First-principles data

When monoclinic bismuth bromide (BiBr) in C2/m, no. 12 is calculated with HSE06, the theoretical minimum vertical gap between the valence and conduction bands is 0.87 eV and the theoretical energy gap including spin-orbit interaction is 0.12 eV. When CdZnSi2Sb4 in I-4 is calculated with HSE06, the theoretical minimum vertical gap between the valence and conduction bands is 1.05 eV and the theoretical energy gap including spin-orbit interaction is 0.85 eV. When trigonal As4 Hg3 O12 in P-31m, no. 162 is calculated with G₀W₀@r2SCAN (with r2SCAN's spin-orbit coupling added), the theoretical G0W0+SOC direct band gap is 3.68 eV and the lowest direct bandgap relative to the fundamental bandgap (one-shot GW with spin-orbit interaction) is 0.54 eV. We ran r2SCAN on tetragonal B1 Mg1 N2 Na1 in P4/nmm, no. 129 (remark: without LO-TO splitting) and found that its highest optical phonon frequency at Γ is 1852 cm⁻¹. When tetragonal Br2 Gd1 O2 Sb1 in P4mm, no. 99 is calculated with r2SCAN+rVV10, the total magnetic moment per atom is 0.00 μB per atom. We ran r2SCAN on FeCo2P6 in Pnnm and found that its electronic dielectric constant is 21.18, its lowest optic-mode frequency ω_opt,min is 149 cm⁻¹, its highest zone-centre vibrational frequency including the LO shift is 505 cm⁻¹, its largest principal refractive index is 4.77 and its average transverse effective charge of cobalt is -4.75 e. We ran r2SCAN+D4 on Ge2I3Cl in P3m1 and found that its mass per unit volume is 4.63 g/cc and its decomposition energy ΔE_d (compound minus competing phases) is 35 meV atom⁻¹. We ran r2SCAN on monoclinic sodium zinc titanium oxide (Na2ZnTiO4) in P2/c, no. 13 and found that its E_form is -2.37 eV per atom. We ran r2SCAN+U on Cs2MnVI6 in Fm-3m and found that its site magnetic moment (max.) is 4.62 μB, its J_s is 0.24 T and its energy of the lowest non-ferromagnetic order relative to the ferromagnetic state is 8 meV per magnetic atom. We ran r2SCAN+rVV10 on orthorhombic Br1 F1 in Pnma, no. 62 and found that its V_zz(Br) is 161.68 10²¹ V/m², its η_Q(Br) is 0.02, its ⁷⁹Br NQR frequency is 603.47 MHz and its ⁷⁹Br nuclear quadrupole coupling constant is 1206.82 MHz. We ran HSE06 on tetragonal sodium lithium copper telluride (NaLiCu2Te2) in P-4m2, no. 115 and found that its V/N is 20.6 Å³ per atom. We ran linear response in r2SCAN on CaPdSi3 in Cmm2 and found that its electron-phonon interaction constant λ is 0.52. When KZnAlAs2 in P3m1 is calculated with r2SCAN, the E_form is -0.57 eV per atom. We ran r2SCAN on tetragonal nickel beryllium hydride (Ni5Be3H) in P4/mmm, no. 123 and found that its E_form is -0.30 eV per atom. We ran r2SCAN on Rb2NaTa3O9 in Amm2 (no spin) and found that its theoretical minimum vertical gap between the valence and conduction bands is 3.16 eV. We ran r2SCAN+rVV10 on rhombohedral O3 Po1 Ra1 in R3m, no. 160 and found that its V/N is 17.6 Å³ per atom.